WP (Fm3̄m) / MS1 / energy of formation: 0.61 eV per atom
MgTi₄Co₅ (P4/mmm) / MS1 (remark: doubtful) / energy of formation: -0.50 eV per atom
ZrTiSi (P4/nmm) / r²SCAN+rVV10 (remark: doubtful: it includes the strain energy of another functional's geometry) / energy of formation: -0.47 eV per atom
GeCrF₆ (R3̄) / PBEsol / energy of formation: -2.34 eV per atom
Pb2Se3 (R-3m) / SevenNet-l3i5 (machine-learned potential) (remark: doubtful: it includes the strain energy of another functional's geometry) / energy of formation: -0.26 eV per atom
Nb₃PdO₈ (Cm) / PBEsol / energy of formation: -2.20 eV per atom
HfPd₂NiGe₂ (P4̄m2) / LDA (remark: doubtful: it includes the strain energy of another functional's geometry) / energy of formation: -0.36 eV per atom
Rh₇Ni₂ (P3̄1m) / PBEsol / energy of formation: 0.05 eV per atom
YS (P6₃/mmc), wurtzite starting geometry / r2SCAN / energy of formation: -2.03 eV per atom
TaTiRu₁₀ (Pmmm) / PBEsol / energy of formation: -0.09 eV per atom
TiIrRhIn (I4̄m2) / optB86b-vdW (remark: doubtful: it includes the strain energy of another functional's geometry) / energy of formation: -0.63 eV per atom
GaVO₄ (P2/c) / PBEsol / energy of formation: -2.18 eV per atom
SrCr₂O₅ (P2₁/m) / HSE06 (remark: doubtful: it includes the strain energy of another functional's geometry) / energy of formation: -2.22 eV per atom
Cr3Au (Pm-3n) / BEEF-vdW / energy of formation: 0.40 eV per atom
Li₂SnGeSe₄ (Cm) / SevenNet-0 (machine-learned potential) (remark: doubtful: it relaxed to a cell whose proportions differ from the given one's by over 8%) / energy of formation: -0.70 eV per atom
SnZn₄SSe₄ (R3m) / HSE06 (remark: doubtful: it includes the strain energy of another functional's geometry) / energy of formation: -0.50 eV per atom
C₄₂H₂₄N₁₆O₂ (P1̄) / r²SCAN+D3(BJ) / energy of formation: 0.06 eV per atom
Pb2Cd2SeTe3 (Pmm2) / LDA (remark: doubtful: it includes the strain energy of another functional's geometry) / energy of formation: -0.32 eV per atom
NaRuBi₂O₆ (R3) / r2SCAN (remark: doubtful: it includes the strain energy of another functional's geometry) / energy of formation: -1.31 eV per atom
SrAuO₂ (R3̄m) / LDA / energy of formation: -1.61 eV per atom
Y2CN2O2 (P-3m1) / PBEsol / energy of formation: -2.29 eV per atom
PtCoNi₄ (Pmmm) / r2SCAN / energy of formation: -0.04 eV per atom
Hf5Zn2Al (I4/mmm) / optB88-vdW (remark: doubtful: it includes the strain energy of another functional's geometry) / energy of formation: -0.22 eV per atom
TaMo3Se6Te2 (P-6m2) / PET-OMat-S (machine-learned potential) (remark: doubtful: it includes the strain energy of another functional's geometry) / energy of formation: -0.54 eV per atom